- monoclinic SnPb6GeSe8 (Cm): r2SCAN+rVV10 mean interatomic distance between germanium and its 3 nearest neighbouring atoms 2.543 Å, mean interatomic distance between tin and its 3 nearest neighbouring atoms 2.704 Å